Calculated properties

TASK predicts that TaNb2N5 (No. 36) has a computed band gap of 1.5 eV. DFT-PBEsol gives RuCo2Al3 (No. 123) a phonon-limited resistivity at 300 K of 7 μΩ cm. GAM gives In2Al2PSb3 (No. 115) (remark: without LO-TO splitting) a top optical phonon of 315 cm-1. DFT-PBEsol gives InGa2SbAs2 (Cm) a shear modulus (Hill average) of 32.56 GPa, a Young's modulus (Hill average) of 82.26 GPa, a Poisson's ratio (Hill average) of 0.263, a Vickers hardness (empirical estimate) of 4.917 GPa, a longitudinal speed of sound in a polycrystal of 4.279 km/s and a transverse speed of sound in a polycrystal of 2.426 km/s. LDA (VWN) predicts that ScGaO3 (R32) has a mean electron mass of 0.46 m_e. hybrid DFT (HSE06) predicts that In2SnTe2S3 (No. 1) has a computed band gap of 1.6 eV. AM05 predicts that MgHgSe2 (Pmn21) has an energy of formation of -0.7 eV/atom. DFT (LDA) gives Ti2Se3Te (No. 187) a volume of 22 Å³/atom. DFT-PBEsol gives BaTiN2 (I-42d) (at 20 GPa) (remark: without LO-TO splitting) a top optical phonon of 914 cm-1. vdW-DF3-opt2 predicts that LaSe2 (No. 71) (+2.25% biaxial strain in the (010) plane, other dimensions held) has an energy relative to the unstrained cell of 8.847 meV/atom and a mean in-plane stress, positive in tension of 2.140 GPa. LAK predicts that YScAlN3 (No. 156) has a computed smallest direct gap of 2.166 eV. HISS gives TaVNi6 (Cmmm) (+3% uniaxial strain along [100]) a computed band gap of 0.0 eV. DFT (r2SCAN) gives PbSiC (No. 164) a volume of 22 Å³/atom. hybrid DFT (HSE06) predicts that rocksalt SrO (No. 225) (+2.4% biaxial strain in the (110) plane, other dimensions held) has a computed smallest direct gap of 4.893 eV. Measurements on unstrained SrO (NaCl structure, Fm-3m) find a smallest direct gap of 5.79 eV (2 K, at X). DFT (r2SCAN) predicts that InGa3PBi3 (Pmm2) has a density of 6.747 g/cm³, a mean distance to the nearest neighbour of 2.658 Å, a lattice constant a of 4.378 Å, a lattice constant b of 4.382 Å, a lattice constant c of 12.60 Å and a mean distance from the Bi site to its 4 nearest neighbours of 2.768 Å. PBEsol+DMFT gives Ir2RhPt (Pmm2) a largest lasting moment of a d shell in the paramagnet of 0.112 μB, a largest instantaneous moment of a d shell of 1.281 μB and a mass enhancement of the quasiparticles of 1.058.